DFT (r2SCAN) gives the (100) surface of cubic Al6Cd4O12Te (I-43m) (top layer a half-occupied layer of Al, then 2 Cd) an outward shift δz of outer Al atoms with respect to mid-slab of -1.94 angstrom.
r²SCAN+rVV10 with HSE06 band edges gives V_Cr in monoclinic benchrotrene (C9H6CrO3) (P21/m) (in equilibrium with the host's decomposition products) a formation energy in the 0 charge state with the Fermi level at the valence band maximum of 1.82 eV, a formation energy in the -1 charge state with the Fermi level at the valence band maximum of 3.38 eV and a formation energy in the -2 charge state with the Fermi level at the valence band maximum of 6.87 eV.